Ni₂PtCo₃ (P3m1, No. 156)
functional: PET-OMat-S (machine-learned potential)
volume per atom: 11.9 Å³ per atom